molybdenum mononitride [Pnma, No. 62], Br_{i}, other low-energy position, Br in place of a host N pushed off-site, Br neighbors Mo ×6 and N ×9, Br offset 0.12 Å from the nearest regular N lattice site by r²SCAN+rVV10 on rescaled r²SCAN geometries (remark: not checked against measurements; the small cell strains the interstitial, raising its energy) -> ΔE without ZPE vs. the lowest-energy r2SCAN site (Br next to 6 Mo and 8 N, host N off-lattice) 0.19 eV